At the SevenNet-0 (machine-learned potential) level, Be12Cr (I4/mmm) (remark: without LO-TO splitting) shows a top zone-centre optical mode of 801 cm⁻¹.